Relaxed structures from a DFT study of the etch step (*N)2(*NH)SiF + HF(g) → (*N)(*NH)SiF2 + *NH (HF breaking the Si-N back bond (to *N), with a neighbouring group of the surface as the proton's relay) on amorphous Si3N4 with 4.3 NH2 and 4.3 NH per nm²

They can include metastable forms, forms that only their symmetry keeps from distorting, and reference structures, such as a clean host or a free molecule. Many lattices were held, and may come from another functional. Learned potentials proposed many of the starting structures, and made any amorphous part.

A slab (2 F, 27 H, 45 N and 31 Si atoms), relaxed in r2SCAN+rVV10 with the first 39 atoms held:
105
Lattice="10.7284 0 0 0.5929 10.8538 0 0 0 25" pbc="T T F"
H 2.188 4.547 6
H 5.754 2.33 6.18
H 10.494 4.261 6.169
H 3.997 7.335 6.398
H 6.981 8.052 6.418
H 3.483 2.948 6.589
H 6.258 10.457 6.727
H 5.228 4.859 6.786
Si 1.007 4.577 6.898
H 1.956 8.568 7.009
H 10.335 1.802 7.179
N 3.734 6.919 7.282
Si 5.192 1.868 7.478
N 3.711 2.662 7.536
N 8.811 6.255 7.483
H 2.967 10.382 7.474
N 5.474 0.144 7.553
H 8.732 0.884 7.606
H 11.187 8.916 7.608
N 0.959 6.191 7.706
Si 7.428 7.49 7.714
N 8.138 0.096 7.828
Si 4.791 5.75 7.882
Si 2.231 7.385 7.867
N 10.335 8.554 8.019
N 1.193 3.546 8.275
Si 10.277 6.88 8.401
N 3.258 10.443 8.433
Si 10.619 2.415 8.501
N 6.178 6.616 8.522
Si 6.697 0.455 8.707
N 6.376 2.136 8.839
Si 2.889 3.427 8.774
Si 9.291 9.658 8.783
Si 8.696 4.95 8.914
N 7.897 8.588 8.904
N 9.094 3.269 8.985
N 3.942 4.813 9.137
N 2.371 7.853 9.543
Si 2.261 0.793 9.62
N 0.539 1.14 9.567
Si 3.49 9.258 9.628
Si 7.495 3.037 9.819
N 9.795 5.964 9.787
N 7.27 4.743 9.88
N 3.075 2.267 10.003
N 4.982 8.616 9.998
Si 6.639 8.914 10.046
Si 6.425 6.202 10.217
N 9.642 10.515 10.313
N 7.102 10.532 10.35
Si 3.921 5.093 10.825
N 3.429 10.554 10.803
Si 10.52 0.262 10.899
Si 1.964 7.064 11.099
N 7.05 7.583 11.102
N 5.014 6.28 11.249
N 2.294 5.338 11.27
N 7.772 2.477 11.437
Si 10.032 5.74 11.442
Si 8.427 10.308 11.52
Si 3.634 2.455 11.632
N 4.634 3.795 11.639
Si 4.698 7.94 11.622
N 0.973 9.678 11.604
N 10.516 4.104 11.815
N 0.384 7.042 11.758
N 3.032 7.986 12.145
N 4.734 1.268 12.2
N 10.459 1.351 12.273
Si 9.42 2.763 12.253
Si 4.374 10.701 12.259
Si 6.437 1.715 12.445
Si 1.446 4.263 12.4
Si 10.652 8.568 12.42
N 8.984 8.854 12.361
H 4.975 4.084 12.549
N 8.694 5.992 12.498
N 2.207 2.698 12.591
Si 7.935 7.514 12.551
N 5.25 9.273 12.587
Si 2.147 9.368 12.844
N 7.282 0.316 12.878
Si 1.255 1.395 13.248
N 2.943 10.837 13.307
H 8.881 5.57 13.401
H 5.827 9.156 13.412
F 6.288 2.736 13.687
H 7.733 0.204 13.783
N 8.957 3.028 13.939
N 0.867 8.807 13.868
N 1.429 5.011 13.953
H 1.72 5.975 14.02
H 8.125 3.593 14.062
N 7.125 7.665 14.059
H 9.74 3.432 14.455
H 6.609 6.904 14.474
H 8.73 1.805 14.732
H 1.745 4.466 14.741
H 0.939 8.18 14.656
N 0.745 1.824 14.827
H 7.545 8.255 14.763
H 10.68 1.297 15.187
F 8.65 0.958 15.306
H 1.489 1.796 15.516

A slab (2 F, 27 H, 45 N and 31 Si atoms), relaxed in r2SCAN+rVV10 with the first 39 atoms held:
105
Lattice="10.7284 0 0 0.5929 10.8538 0 0 0 25" pbc="T T F"
H 2.188 4.547 6
H 5.754 2.33 6.18
H 10.494 4.261 6.169
H 3.997 7.335 6.398
H 6.981 8.052 6.418
H 3.483 2.948 6.589
H 6.258 10.457 6.727
H 5.228 4.859 6.786
Si 1.007 4.577 6.898
H 1.956 8.568 7.009
H 10.335 1.802 7.179
N 3.734 6.919 7.282
Si 5.192 1.868 7.478
N 3.711 2.662 7.536
N 8.811 6.255 7.483
H 2.967 10.382 7.474
N 5.474 0.144 7.553
H 8.732 0.884 7.606
H 11.187 8.916 7.608
N 0.959 6.191 7.706
Si 7.428 7.49 7.714
N 8.138 0.096 7.828
Si 4.791 5.75 7.882
Si 2.231 7.385 7.867
N 10.335 8.554 8.019
N 1.193 3.546 8.275
Si 10.277 6.88 8.401
N 3.258 10.443 8.433
Si 10.619 2.415 8.501
N 6.178 6.616 8.522
Si 6.697 0.455 8.707
N 6.376 2.136 8.839
Si 2.889 3.427 8.774
Si 9.291 9.658 8.783
Si 8.696 4.95 8.914
N 7.897 8.588 8.904
N 9.094 3.269 8.985
N 3.942 4.813 9.137
N 2.371 7.853 9.543
Si 2.245 0.792 9.617
N 0.529 1.127 9.562
Si 3.474 9.256 9.627
N 9.812 5.954 9.778
Si 7.546 2.991 9.868
N 7.286 4.734 9.928
N 3.064 2.255 10.02
N 4.966 8.626 10.012
Si 6.633 8.921 10.042
Si 6.421 6.188 10.208
N 7.063 10.546 10.348
N 9.627 10.517 10.321
Si 3.928 5.062 10.833
N 3.363 10.54 10.817
Si 10.519 0.24 10.893
Si 1.948 7.049 11.098
N 7.004 7.589 11.101
N 8.066 2.386 11.341
N 2.305 5.326 11.285
N 5.013 6.256 11.258
Si 10.031 5.736 11.435
Si 8.369 10.471 11.503
N 4.628 3.746 11.622
Si 4.685 7.919 11.616
N 0.932 9.642 11.607
Si 3.627 2.424 11.656
N 10.553 4.121 11.825
N 11.087 7.038 11.76
Si 9.507 2.72 12.101
N 3.005 7.962 12.157
N 10.531 1.317 12.278
Si 4.221 10.615 12.307
N 4.547 1.182 12.382
H 5.206 3.963 12.419
Si 1.453 4.257 12.413
Si 10.578 8.566 12.395
N 8.921 8.907 12.36
N 8.743 6.045 12.541
Si 7.903 7.55 12.529
N 2.21 2.698 12.635
H 8.088 5.274 12.648
N 5.197 9.248 12.616
Si 2.062 9.297 12.868
N 7.284 0.329 13.009
Si 1.264 1.373 13.262
Si 5.896 1.216 13.392
N 2.834 10.755 13.371
H 5.685 9.1 13.496
F 6.221 2.734 13.816
H 8.102 10.526 13.751
N 9.112 3.058 13.906
N 0.767 8.759 13.882
N 1.376 4.906 14.022
N 6.994 7.636 14.01
H 9.093 4.061 14.09
H 0.985 5.842 14.059
H 8.215 2.651 14.164
H 6.31 6.905 14.174
H 9.898 2.635 14.472
H 2.268 4.924 14.505
H 0.85 8.062 14.609
F 5.458 0.594 14.804
H 7.572 7.717 14.838
N 0.705 1.797 14.861
H 0.53 0.978 15.436
H 1.322 2.424 15.364

A slab (2 F, 27 H, 45 N and 31 Si atoms), relaxed in r2SCAN+rVV10 with the first 39 atoms held:
105
Lattice="10.7284 0 0 0.5929 10.8538 0 0 0 25" pbc="T T F"
H 2.188 4.547 6
H 5.754 2.33 6.18
H 10.494 4.261 6.169
H 3.997 7.335 6.398
H 6.981 8.052 6.418
H 3.483 2.948 6.589
H 6.258 10.457 6.727
H 5.228 4.859 6.786
Si 1.007 4.577 6.898
H 1.956 8.568 7.009
H 10.335 1.802 7.179
N 3.734 6.919 7.282
Si 5.192 1.868 7.478
N 3.711 2.662 7.536
N 8.811 6.255 7.483
H 2.967 10.382 7.474
N 5.474 0.144 7.553
H 8.732 0.884 7.606
H 11.187 8.916 7.608
N 0.959 6.191 7.706
Si 7.428 7.49 7.714
N 8.138 0.096 7.828
Si 4.791 5.75 7.882
Si 2.231 7.385 7.867
N 10.335 8.554 8.019
N 1.193 3.546 8.275
Si 10.277 6.88 8.401
N 3.258 10.443 8.433
Si 10.619 2.415 8.501
N 6.178 6.616 8.522
Si 6.697 0.455 8.707
N 6.376 2.136 8.839
Si 2.889 3.427 8.774
Si 9.291 9.658 8.783
Si 8.696 4.95 8.914
N 7.897 8.588 8.904
N 9.094 3.269 8.985
N 3.942 4.813 9.137
N 2.371 7.853 9.543
Si 2.245 0.792 9.616
N 0.529 1.128 9.561
Si 3.473 9.257 9.627
N 9.812 5.953 9.779
Si 7.546 2.991 9.868
N 7.285 4.734 9.927
N 3.065 2.255 10.019
N 4.965 8.625 10.013
Si 6.633 8.921 10.042
Si 6.422 6.187 10.208
N 7.063 10.545 10.347
N 9.628 10.518 10.321
Si 3.93 5.063 10.833
N 3.362 10.54 10.817
Si 10.521 0.241 10.892
Si 1.947 7.049 11.098
N 7.007 7.589 11.101
N 8.069 2.387 11.341
N 2.306 5.327 11.284
N 5.015 6.256 11.259
Si 10.03 5.737 11.437
Si 8.369 10.472 11.503
N 4.629 3.747 11.621
Si 4.684 7.918 11.616
N 0.934 9.643 11.606
Si 3.629 2.424 11.653
N 10.553 4.123 11.832
N 11.087 7.04 11.76
Si 9.509 2.719 12.102
N 3.004 7.962 12.157
N 10.535 1.318 12.278
Si 4.222 10.615 12.306
N 4.548 1.182 12.38
H 5.199 3.966 12.424
Si 1.456 4.256 12.41
Si 10.578 8.568 12.392
N 8.922 8.911 12.358
N 8.743 6.048 12.543
Si 7.905 7.554 12.529
N 2.212 2.698 12.629
N 5.196 9.247 12.617
H 8.092 5.275 12.665
Si 2.063 9.297 12.868
N 7.283 0.332 13.008
Si 1.269 1.374 13.262
Si 5.897 1.223 13.389
N 2.836 10.754 13.372
H 5.688 9.1 13.494
F 6.22 2.745 13.802
H 8.114 10.542 13.756
N 9.112 3.047 13.911
N 0.766 8.761 13.882
N 1.394 4.901 14.024
N 7.003 7.65 14.015
H 9.121 4.048 14.106
H 1.013 5.841 14.065
H 8.204 2.663 14.161
H 6.328 6.915 14.197
H 9.885 2.6 14.477
H 2.295 4.912 14.49
H 0.845 8.06 14.605
F 5.464 0.615 14.81
H 7.587 7.751 14.838
N 0.727 1.806 14.864
H 1.299 2.509 15.317
H 0.631 1.006 15.481

A slab (2 F, 27 H, 45 N and 31 Si atoms), relaxed in r2SCAN+rVV10 with the first 39 atoms held:
105
Lattice="10.7284 0 0 0.5929 10.8538 0 0 0 25" pbc="T T F"
H 2.188 4.547 6
H 5.754 2.33 6.18
H 10.494 4.261 6.169
H 3.997 7.335 6.398
H 6.981 8.052 6.418
H 3.483 2.948 6.589
H 6.258 10.457 6.727
H 5.228 4.859 6.786
Si 1.007 4.577 6.898
H 1.956 8.568 7.009
H 10.335 1.802 7.179
N 3.734 6.919 7.282
Si 5.192 1.868 7.478
N 3.711 2.662 7.536
N 8.811 6.255 7.483
H 2.967 10.382 7.474
N 5.474 0.144 7.553
H 8.732 0.884 7.606
H 11.187 8.916 7.608
N 0.959 6.191 7.706
Si 7.428 7.49 7.714
N 8.138 0.096 7.828
Si 4.791 5.75 7.882
Si 2.231 7.385 7.867
N 10.335 8.554 8.019
N 1.193 3.546 8.275
Si 10.277 6.88 8.401
N 3.258 10.443 8.433
Si 10.619 2.415 8.501
N 6.178 6.616 8.522
Si 6.697 0.455 8.707
N 6.376 2.136 8.839
Si 2.889 3.427 8.774
Si 9.291 9.658 8.783
Si 8.696 4.95 8.914
N 7.897 8.588 8.904
N 9.094 3.269 8.985
N 3.942 4.813 9.137
N 2.371 7.853 9.543
Si 2.228 0.791 9.616
N 0.514 1.137 9.569
Si 3.462 9.255 9.633
Si 7.533 3.032 9.788
N 9.8 5.95 9.78
N 7.255 4.733 9.863
N 3.074 2.244 10.011
Si 6.625 8.901 10.037
N 4.955 8.636 10.053
Si 6.423 6.192 10.214
N 7.044 10.532 10.343
N 9.6 10.562 10.328
Si 3.945 5.048 10.836
N 3.318 10.532 10.814
Si 10.497 0.276 10.928
Si 1.953 7.045 11.099
N 7.028 7.578 11.084
N 8.092 2.536 11.334
N 2.33 5.329 11.292
N 5.014 6.252 11.254
Si 10.028 5.742 11.444
Si 8.343 10.388 11.499
N 4.662 3.719 11.617
Si 4.67 7.903 11.644
N 0.89 9.661 11.622
Si 3.627 2.41 11.654
N 11.088 7.052 11.72
N 10.594 4.15 11.84
H 7.341 2.46 12.007
N 2.986 7.966 12.17
N 10.523 1.36 12.305
Si 9.542 2.819 12.283
N 8.882 8.895 12.342
Si 4.163 10.585 12.3
N 4.514 1.132 12.37
Si 1.485 4.268 12.425
Si 10.544 8.554 12.383
H 5.119 3.981 12.482
N 8.716 6.027 12.506
N 2.223 2.699 12.619
Si 7.877 7.503 12.554
N 5.192 9.234 12.658
N 7.261 0.393 12.927
Si 2.013 9.292 12.883
H 8.614 5.303 13.222
Si 1.266 1.398 13.309
Si 5.8 1.067 13.445
N 2.803 10.736 13.383
H 5.239 9.016 13.648
H 7.847 0.109 13.709
N 8.936 3.274 13.838
N 0.718 8.732 13.88
F 6.059 2.565 13.967
N 1.442 4.907 14.036
N 6.999 7.499 14.037
H 0.916 5.769 14.129
H 8.104 2.81 14.178
H 2.352 5.047 14.463
H 9.658 3.201 14.551
H 7.095 6.677 14.617
H 0.792 8.028 14.6
H 7.039 8.329 14.611
F 5.394 0.308 14.79
N 0.839 1.872 14.894
H 1.26 2.72 15.249
H 0.739 1.165 15.607

A slab (2 F, 27 H, 45 N and 31 Si atoms), relaxed in r2SCAN+rVV10 with the first 39 atoms held:
105
Lattice="10.7284 0 0 0.5929 10.8538 0 0 0 25" pbc="T T F"
H 2.188 4.547 6
H 5.754 2.33 6.18
H 10.494 4.261 6.169
H 3.997 7.335 6.398
H 6.981 8.052 6.418
H 3.483 2.948 6.589
H 6.258 10.457 6.727
H 5.228 4.859 6.786
Si 1.007 4.577 6.898
H 1.956 8.568 7.009
H 10.335 1.802 7.179
N 3.734 6.919 7.282
Si 5.192 1.868 7.478
N 3.711 2.662 7.536
N 8.811 6.255 7.483
H 2.967 10.382 7.474
N 5.474 0.144 7.553
H 8.732 0.884 7.606
H 11.187 8.916 7.608
N 0.959 6.191 7.706
Si 7.428 7.49 7.714
N 8.138 0.096 7.828
Si 4.791 5.75 7.882
Si 2.231 7.385 7.867
N 10.335 8.554 8.019
N 1.193 3.546 8.275
Si 10.277 6.88 8.401
N 3.258 10.443 8.433
Si 10.619 2.415 8.501
N 6.178 6.616 8.522
Si 6.697 0.455 8.707
N 6.376 2.136 8.839
Si 2.889 3.427 8.774
Si 9.291 9.658 8.783
Si 8.696 4.95 8.914
N 7.897 8.588 8.904
N 9.094 3.269 8.985
N 3.942 4.813 9.137
N 2.371 7.853 9.543
Si 2.253 0.793 9.617
N 0.53 1.142 9.574
Si 3.483 9.258 9.634
Si 7.499 3.039 9.814
N 9.806 5.956 9.782
N 7.266 4.74 9.872
N 3.078 2.262 9.994
N 4.976 8.631 10.029
Si 6.637 8.895 10.045
Si 6.427 6.2 10.218
N 9.627 10.52 10.321
N 7.087 10.521 10.363
Si 3.923 5.094 10.825
N 3.408 10.557 10.806
Si 10.506 0.27 10.908
Si 1.962 7.065 11.103
N 7.06 7.574 11.086
N 5.012 6.281 11.242
N 2.296 5.342 11.264
N 7.768 2.48 11.435
Si 10.035 5.738 11.445
Si 8.407 10.284 11.51
Si 3.634 2.447 11.621
N 4.632 3.791 11.647
Si 4.698 7.933 11.643
N 0.948 9.681 11.612
N 10.539 4.102 11.806
N 11.105 7.051 11.753
N 4.738 1.253 12.178
N 3.025 7.99 12.151
N 10.433 1.351 12.292
Si 9.415 2.807 12.286
Si 4.361 10.693 12.253
Si 6.421 1.753 12.407
Si 1.464 4.26 12.393
Si 10.621 8.565 12.424
N 8.941 8.842 12.373
N 8.706 5.981 12.485
N 2.204 2.68 12.568
H 4.919 4.095 12.573
Si 7.899 7.467 12.571
N 5.271 9.275 12.603
Si 2.127 9.363 12.844
N 7.301 0.349 12.918
Si 1.251 1.396 13.232
H 8.668 5.307 13.249
N 2.932 10.829 13.311
H 8.116 0.592 13.487
H 5.486 9.14 13.585
F 6.259 2.724 13.685
N 8.94 3.24 13.878
N 1.62 4.987 13.937
N 0.838 8.818 13.874
H 1.4 5.97 14.022
N 7.021 7.447 14.031
H 7.175 10.505 14.106
H 8.043 3.026 14.281
H 6.934 6.578 14.534
H 9.691 3.206 14.559
H 7.008 8.249 14.649
H 1.303 4.465 14.743
H 0.911 8.198 14.667
N 0.758 1.86 14.822
F 6.761 10.172 14.948
H 10.768 1.263 15.219
H 1.533 1.883 15.477

A slab (2 F, 27 H, 45 N and 31 Si atoms), relaxed in r2SCAN+rVV10 with the first 39 atoms held:
105
Lattice="10.7284 0 0 0.5929 10.8538 0 0 0 25" pbc="T T F"
H 2.188 4.547 6
H 5.754 2.33 6.18
H 10.494 4.261 6.169
H 3.997 7.335 6.398
H 6.981 8.052 6.418
H 3.483 2.948 6.589
H 6.258 10.457 6.727
H 5.228 4.859 6.786
Si 1.007 4.577 6.898
H 1.956 8.568 7.009
H 10.335 1.802 7.179
N 3.734 6.919 7.282
Si 5.192 1.868 7.478
N 3.711 2.662 7.536
N 8.811 6.255 7.483
H 2.967 10.382 7.474
N 5.474 0.144 7.553
H 8.732 0.884 7.606
H 11.187 8.916 7.608
N 0.959 6.191 7.706
Si 7.428 7.49 7.714
N 8.138 0.096 7.828
Si 4.791 5.75 7.882
Si 2.231 7.385 7.867
N 10.335 8.554 8.019
N 1.193 3.546 8.275
Si 10.277 6.88 8.401
N 3.258 10.443 8.433
Si 10.619 2.415 8.501
N 6.178 6.616 8.522
Si 6.697 0.455 8.707
N 6.376 2.136 8.839
Si 2.889 3.427 8.774
Si 9.291 9.658 8.783
Si 8.696 4.95 8.914
N 7.897 8.588 8.904
N 9.094 3.269 8.985
N 3.942 4.813 9.137
N 2.371 7.853 9.543
Si 2.263 0.796 9.617
N 0.541 1.143 9.565
Si 3.483 9.26 9.628
Si 7.496 3.029 9.823
N 9.8 5.964 9.787
N 7.282 4.743 9.91
N 3.085 2.264 9.996
N 4.98 8.624 9.998
Si 6.638 8.914 10.042
Si 6.415 6.199 10.211
N 7.105 10.529 10.344
N 9.646 10.52 10.313
Si 3.911 5.096 10.828
N 3.425 10.557 10.803
Si 10.521 0.275 10.902
Si 1.961 7.071 11.107
N 7.045 7.575 11.092
N 5.006 6.286 11.246
N 2.284 5.345 11.262
N 7.763 2.434 11.428
Si 10.06 5.747 11.444
Si 8.432 10.332 11.511
Si 3.637 2.45 11.628
N 4.625 3.8 11.649
Si 4.686 7.947 11.614
N 0.97 9.691 11.608
N 10.525 4.11 11.804
N 11.108 7.065 11.764
N 3.029 8 12.142
N 4.737 1.261 12.198
N 10.454 1.363 12.271
Si 9.416 2.783 12.282
Si 4.369 10.701 12.256
Si 1.458 4.255 12.402
Si 10.644 8.591 12.434
N 8.963 8.861 12.37
Si 6.435 1.724 12.45
Si 7.907 7.53 12.543
N 2.206 2.681 12.57
H 4.923 4.09 12.575
N 8.798 6.062 12.594
N 5.268 9.278 12.578
N 7.367 0.38 12.898
Si 2.14 9.373 12.853
H 8.343 5.222 12.967
Si 1.25 1.394 13.238
N 2.946 10.839 13.314
H 5.75 9.124 13.46
F 6.257 2.721 13.704
H 7.828 10.666 13.724
N 8.915 3.329 13.828
N 0.858 8.831 13.876
N 1.596 4.935 13.965
H 9.527 6.277 14.027
N 7.012 7.638 14.024
H 1.135 5.81 14.178
H 6.279 6.95 14.165
H 8.191 2.867 14.357
H 9.667 3.643 14.431
H 0.901 8.178 14.645
H 1.454 4.279 14.725
N 0.734 1.804 14.824
H 7.625 7.599 14.834
F 9.873 6.526 14.914
H 10.557 1.437 15.088
H 1.401 1.595 15.557

A slab (2 F, 27 H, 45 N and 31 Si atoms), relaxed in r2SCAN+rVV10 with the first 39 atoms held:
105
Lattice="10.7284 0 0 0.5929 10.8538 0 0 0 25" pbc="T T F"
H 2.188 4.547 6
H 5.754 2.33 6.18
H 10.494 4.261 6.169
H 3.997 7.335 6.398
H 6.981 8.052 6.418
H 3.483 2.948 6.589
H 6.258 10.457 6.727
H 5.228 4.859 6.786
Si 1.007 4.577 6.898
H 1.956 8.568 7.009
H 10.335 1.802 7.179
N 3.734 6.919 7.282
Si 5.192 1.868 7.478
N 3.711 2.662 7.536
N 8.811 6.255 7.483
H 2.967 10.382 7.474
N 5.474 0.144 7.553
H 8.732 0.884 7.606
H 11.187 8.916 7.608
N 0.959 6.191 7.706
Si 7.428 7.49 7.714
N 8.138 0.096 7.828
Si 4.791 5.75 7.882
Si 2.231 7.385 7.867
N 10.335 8.554 8.019
N 1.193 3.546 8.275
Si 10.277 6.88 8.401
N 3.258 10.443 8.433
Si 10.619 2.415 8.501
N 6.178 6.616 8.522
Si 6.697 0.455 8.707
N 6.376 2.136 8.839
Si 2.889 3.427 8.774
Si 9.291 9.658 8.783
Si 8.696 4.95 8.914
N 7.897 8.588 8.904
N 9.094 3.269 8.985
N 3.942 4.813 9.137
N 2.371 7.853 9.543
Si 2.261 0.793 9.619
N 0.539 1.141 9.567
Si 3.491 9.258 9.628
Si 7.495 3.038 9.819
N 9.796 5.96 9.787
N 7.27 4.743 9.88
N 3.077 2.266 9.999
N 4.983 8.617 10.001
Si 6.641 8.914 10.046
Si 6.426 6.203 10.218
N 9.641 10.516 10.312
N 7.101 10.533 10.351
Si 3.923 5.094 10.825
N 3.428 10.553 10.803
Si 10.518 0.263 10.897
Si 1.964 7.067 11.1
N 7.053 7.584 11.103
N 2.298 5.342 11.278
N 5.016 6.281 11.25
N 7.769 2.478 11.437
Si 10.033 5.743 11.444
Si 8.426 10.31 11.521
Si 3.635 2.453 11.627
N 4.636 3.794 11.636
Si 4.699 7.941 11.624
N 0.973 9.683 11.605
N 11.109 7.049 11.745
N 10.516 4.106 11.824
N 3.032 7.986 12.147
N 4.733 1.267 12.198
N 10.455 1.353 12.271
Si 9.417 2.765 12.252
Si 4.371 10.701 12.26
Si 6.434 1.715 12.446
Si 1.448 4.264 12.401
Si 10.652 8.57 12.417
N 8.983 8.858 12.362
H 4.975 4.08 12.547
N 8.696 5.996 12.502
N 2.206 2.696 12.579
Si 7.936 7.518 12.552
N 5.249 9.274 12.59
Si 2.144 9.369 12.845
N 7.28 0.317 12.879
Si 1.253 1.398 13.24
N 2.939 10.839 13.309
H 8.889 5.579 13.405
H 5.824 9.157 13.415
F 6.28 2.738 13.686
H 7.736 0.204 13.782
N 8.946 3.028 13.936
N 1.438 5.027 13.947
N 0.866 8.803 13.867
H 1.895 5.924 14.032
H 8.111 3.59 14.056
N 7.124 7.667 14.06
H 9.723 3.43 14.46
H 6.626 6.893 14.476
H 0.942 8.149 14.633
H 8.723 1.807 14.727
N 0.741 1.849 14.814
H 1.605 4.446 14.756
H 7.545 8.254 14.765
H 10.68 1.317 15.178
F 8.649 0.96 15.304
H 1.485 1.83 15.503

A slab (2 F, 27 H, 45 N and 31 Si atoms), relaxed in r2SCAN+rVV10 with the first 39 atoms held:
105
Lattice="10.7284 0 0 0.5929 10.8538 0 0 0 25" pbc="T T F"
H 2.188 4.547 6
H 5.754 2.33 6.18
H 10.494 4.261 6.169
H 3.997 7.335 6.398
H 6.981 8.052 6.418
H 3.483 2.948 6.589
H 6.258 10.457 6.727
H 5.228 4.859 6.786
Si 1.007 4.577 6.898
H 1.956 8.568 7.009
H 10.335 1.802 7.179
N 3.734 6.919 7.282
Si 5.192 1.868 7.478
N 3.711 2.662 7.536
N 8.811 6.255 7.483
H 2.967 10.382 7.474
N 5.474 0.144 7.553
H 8.732 0.884 7.606
H 11.187 8.916 7.608
N 0.959 6.191 7.706
Si 7.428 7.49 7.714
N 8.138 0.096 7.828
Si 4.791 5.75 7.882
Si 2.231 7.385 7.867
N 10.335 8.554 8.019
N 1.193 3.546 8.275
Si 10.277 6.88 8.401
N 3.258 10.443 8.433
Si 10.619 2.415 8.501
N 6.178 6.616 8.522
Si 6.697 0.455 8.707
N 6.376 2.136 8.839
Si 2.889 3.427 8.774
Si 9.291 9.658 8.783
Si 8.696 4.95 8.914
N 7.897 8.588 8.904
N 9.094 3.269 8.985
N 3.942 4.813 9.137
N 2.371 7.853 9.543
Si 2.23 0.791 9.616
N 0.514 1.139 9.574
Si 3.463 9.255 9.632
Si 7.531 3.034 9.787
N 9.806 5.943 9.781
N 7.252 4.733 9.859
N 3.075 2.245 10.01
Si 6.626 8.9 10.039
N 4.955 8.636 10.052
Si 6.422 6.192 10.214
N 7.043 10.533 10.342
N 9.596 10.564 10.326
Si 3.939 5.054 10.837
N 3.322 10.533 10.813
Si 10.491 0.273 10.923
Si 1.949 7.051 11.092
N 7.033 7.576 11.08
N 8.071 2.553 11.349
N 2.32 5.338 11.278
N 5.013 6.254 11.253
Si 10.039 5.735 11.448
Si 8.341 10.391 11.5
N 4.645 3.728 11.632
Si 4.666 7.904 11.644
N 0.892 9.664 11.621
Si 3.621 2.409 11.656
N 11.087 7.058 11.715
N 10.609 4.142 11.852
H 7.313 2.632 12.019
N 2.983 7.969 12.167
N 10.49 1.352 12.307
Si 9.536 2.828 12.279
N 8.882 8.896 12.345
Si 4.171 10.587 12.297
N 4.52 1.135 12.365
Si 1.516 4.279 12.436
Si 10.545 8.555 12.381
H 5.045 4.005 12.521
N 8.713 6.019 12.493
Si 7.882 7.499 12.549
N 2.208 2.675 12.614
N 5.193 9.234 12.653
N 7.265 0.384 12.934
Si 2.016 9.296 12.883
H 8.619 5.311 13.224
Si 1.241 1.388 13.274
Si 5.811 1.086 13.433
N 2.807 10.745 13.377
H 5.272 9.017 13.641
H 7.805 0.032 13.72
N 8.929 3.287 13.835
F 6.076 2.588 13.938
N 0.718 8.741 13.877
N 1.717 5.02 13.969
H 1.568 6.018 14.033
N 7.01 7.5 14.033
H 8.127 2.802 14.211
H 9.66 3.325 14.539
H 7.006 6.65 14.578
H 0.77 8.057 14.619
H 7.086 8.305 14.639
F 5.404 0.347 14.792
H 1.372 4.538 14.787
N 0.765 1.894 14.858
H 10.784 1.306 15.282
H 1.546 1.95 15.503

A slab (2 F, 27 H, 45 N and 31 Si atoms), relaxed in r2SCAN+rVV10 with the first 39 atoms held:
105
Lattice="10.7284 0 0 0.5929 10.8538 0 0 0 25" pbc="T T F"
H 2.188 4.547 6
H 5.754 2.33 6.18
H 10.494 4.261 6.169
H 3.997 7.335 6.398
H 6.981 8.052 6.418
H 3.483 2.948 6.589
H 6.258 10.457 6.727
H 5.228 4.859 6.786
Si 1.007 4.577 6.898
H 1.956 8.568 7.009
H 10.335 1.802 7.179
N 3.734 6.919 7.282
Si 5.192 1.868 7.478
N 3.711 2.662 7.536
N 8.811 6.255 7.483
H 2.967 10.382 7.474
N 5.474 0.144 7.553
H 8.732 0.884 7.606
H 11.187 8.916 7.608
N 0.959 6.191 7.706
Si 7.428 7.49 7.714
N 8.138 0.096 7.828
Si 4.791 5.75 7.882
Si 2.231 7.385 7.867
N 10.335 8.554 8.019
N 1.193 3.546 8.275
Si 10.277 6.88 8.401
N 3.258 10.443 8.433
Si 10.619 2.415 8.501
N 6.178 6.616 8.522
Si 6.697 0.455 8.707
N 6.376 2.136 8.839
Si 2.889 3.427 8.774
Si 9.291 9.658 8.783
Si 8.696 4.95 8.914
N 7.897 8.588 8.904
N 9.094 3.269 8.985
N 3.942 4.813 9.137
N 2.371 7.853 9.543
Si 2.23 0.791 9.617
N 0.514 1.138 9.574
Si 3.463 9.254 9.632
Si 7.531 3.034 9.787
N 9.807 5.943 9.78
N 7.252 4.733 9.859
N 3.075 2.245 10.01
N 4.955 8.634 10.049
Si 6.625 8.901 10.038
Si 6.422 6.192 10.214
N 7.043 10.533 10.342
N 9.596 10.563 10.326
Si 3.939 5.055 10.836
N 3.323 10.533 10.813
Si 10.491 0.273 10.923
Si 1.949 7.051 11.092
N 7.033 7.577 11.081
N 2.32 5.338 11.276
N 5.015 6.254 11.254
N 8.07 2.555 11.351
Si 10.039 5.735 11.447
Si 8.341 10.391 11.501
N 4.645 3.728 11.631
Si 4.668 7.904 11.642
N 0.893 9.665 11.622
Si 3.62 2.41 11.656
N 11.086 7.059 11.716
N 10.61 4.144 11.853
H 7.313 2.647 12.021
N 2.983 7.97 12.166
N 10.49 1.353 12.306
Si 9.536 2.829 12.279
N 8.883 8.897 12.349
Si 4.171 10.588 12.297
N 4.52 1.137 12.365
Si 1.517 4.279 12.436
Si 10.545 8.556 12.383
H 5.045 4.004 12.521
N 8.711 6.018 12.489
Si 7.885 7.5 12.549
N 2.208 2.676 12.615
N 5.194 9.236 12.647
N 7.266 0.385 12.935
Si 2.018 9.296 12.884
H 8.622 5.315 13.225
Si 1.241 1.388 13.274
Si 5.813 1.089 13.432
N 2.807 10.746 13.377
H 5.31 9.021 13.632
H 7.802 0.029 13.722
N 8.932 3.288 13.836
F 6.08 2.593 13.931
N 0.72 8.74 13.878
N 1.721 5.021 13.968
H 1.571 6.018 14.035
N 7.019 7.512 14.036
H 8.136 2.797 14.218
H 9.666 3.333 14.536
H 6.948 6.648 14.555
H 0.773 8.055 14.618
H 7.148 8.292 14.665
F 5.407 0.354 14.792
H 1.38 4.536 14.787
N 0.762 1.89 14.858
H 10.77 1.308 15.273
H 1.539 1.931 15.51
